With HSE06, we obtain for Cu2C2N3H2Br2 [C2/c] a largest sphere-integrated Cu moment magnitude of 0.64 μB.

Calculations on KMnHP3O10 [C2/c] with HSE06 yield a largest sphere-integrated Mn moment magnitude of 3.35 μB.

With HSE06, we obtain for the cesium potassium phosphide Cs3K2P4 [C2/m] a largest sphere-integrated P moment magnitude of 0.11 μB.

With HSE06, we obtain for the yttrium cobalt platinum oxide Y2CoPtO6 [P21/c] a largest sphere-integrated Co moment magnitude of 2.58 μB.